Computed values

formula & case & theory & remark & result \\
\hline
gas-phase dissociation Ni(MeCp)H → NiH + MeCp & - & CCSD(T)//ωB97X-D3(BJ) & not checked against measurements & dissociation energy at 0 K 3.11 eV \\
2H-MoS2 (P63/mmc) with Zr on 12.5% of the Mo sites (2.3×10²¹ cm⁻³) & bulk layered crystal, periodic array of neutral dopants, at the undoped r2SCAN+rVV10 lattice, no spin-orbit coupling & TASK on r2SCAN+rVV10 geometries & not checked against measurements & valence band maximum relative to the Fermi level in the undoped crystal with the same hole density and a uniform neutralising background 0.913 eV \\
amino-functionalized m-HfO2(001) with bridging NH2 at 3.8 per nm² and bridging OH at 3.8 per nm² & one impact of a neutral 25 eV Ar atom, incident normal to the surface, aimed at a point 0.1 Å from the highest Hf atom, on a line 1.90 Å from H 1.2 Å above the top and 1.82 Å from N 0.4 Å above the top, slab at 0 K, depths below the host's highest atom, with negative values above it & r2SCAN molecular dynamics & one trajectory, not a mean & potential energy gain after 37.6 fs 8.53 eV; potential energy gain after 46.6 fs 3.98 eV; potential energy gain after 55.6 fs 5.37 eV; potential energy gain after 64.6 fs 6.70 eV; potential energy gain after 73.6 fs 7.76 eV; potential energy gain after 82 fs 8.05 eV \\
Si(110) surface with each topmost Si atom bonded to one H atom & etch step (*Si)(*SiH)Si(OH)2 + H2O(g) → (*SiH)Si(OH)3 + *SiH (H2O breaking the Si-Si back bond; once the site has reacted with 1 H2O), in-plane cell area of 1.25 nm² & HSE06-D3(BJ)//r2SCAN+rVV10 with a CCSD(T) cluster correction & r2SCAN+rVV10 missed its lab check on barriers & Ea (from the adsorbed state) 1.23 eV; ΔETS vs. isolated reactants 0.79 eV; activation energy of the reverse reaction 2.32 eV; overall Ea (max. rise from any state to a later state) 1.23 eV \\
model 2 of an amorphous SiO2 film on amorphous InGaZnO4 & added Al atom (bonded to 4 O at 1.74 to 1.84 Å; 6.5 Å into the amorphous InGaZnO4 from the other interface) at Al on Ga's site with added H (charge +1; 6.3 Å into the amorphous InGaZnO4 from the interface) in a stack & HSE06 & one small model of the interface; includes a wider rearrangement of the stack & q_Al (IAO, ground state) 1.20 e \\
bare GaAs(110) & N atom (bonded to 2 C and Si; one of 2 alike) of intact adsorbed SiH(NMe2)3, coverage 0.74 per nm² & PBEsol ΔSCF on r2SCAN+rVV10 geometries & not checked against measurements & ΔBE(N 1s) vs. N bonded to 2 C and Si in SiH(NMe2)3(g) 0.19 eV \\
amorphous In-Ga mixed oxide with a molar In-to-Ga ratio of 1:2 & O atom (bonded to 1 In and 2 Ga; 3.60 Å from the defect) at an O vacancy holding one H (charge -1; as H on metal; the missing O was bonded to 1 In and 2 Ga; nearest metals Ga at 1.5 Å, In at 1.6 Å, Ga at 2.3 Å, Ga at 3.3 Å and In at 3.4 Å) & HSE06 on r2SCAN geometries & such values missed their lab check; a learned potential made the glass; metals trap two of the electrons, and in HSE06 such forms are almost never as stable as charge +1 & NQCC C_Q for ¹⁷O 5.58 MHz \\
Q³ α-cristobalite SiO2(101) surface (4.9 SiOH nm⁻²) & band of the C-C stretch of CH bonded to two C and Hf (mixed with the bend of CH bonded to two C and Hf; 2 modes per cell) at the reacting site after the step O-H* + HfCp(NMe2)3 → O-Hf(C5H5)(NMe2)2* + HNMe2, simulation cell of 1.6 nm² & r2SCAN+rVV10 & not checked against measurements; the product may have lower forms & integrated IR absorption intensity per cell, polarised along the surface normal 0.0 km/mol \\